Calculated properties

PbGe₄ (R3m) (at the lattice parameters of SnGe₄) was studied in MS2, where its density of states within about 0.2 eV of the Fermi level equals 0.095 states/eV per atom.
Within Stillinger-Weber (force field), Cd2Zn5S4Se3 (R3m) is found to have an elastic constant C44 of 31.69 GPa, a Poisson's ratio (Hill average) of 0.299, a longitudinal speed of sound in a polycrystal of 4.963 km/s, a transverse speed of sound in a polycrystal of 2.655 km/s and an elastic Debye temperature of 313.1 K.
Within hybrid DFT (HSE06), MnPtO3 (R-3) is found to have a mean electron mass of 2.02 m_e.
Within DFT (r2SCAN), β-TiCu₃ (-1% [100] uniaxial strain) is found to have a lowest optical phonon at the zone centre (negative if imaginary) of 117.5 cm⁻¹.
Ag₈CuNi (Cmmm) (ε_biax = +3% in the (001) plane) was studied in HISS, where its mean in-plane stress, positive in tension equals 2.311 GPa.
HfTaSi (P4/nmm) was studied in r2SCAN-L, where its volume equals 18 Å³/atom.
Hf₂TaRu (P4/mmm) was studied in HISS, where its computed band gap equals 0.0 eV.
Zn₂AlBiO₆ (R3) was studied in DFT (r2SCAN), where its volume equals 11 Å³/atom.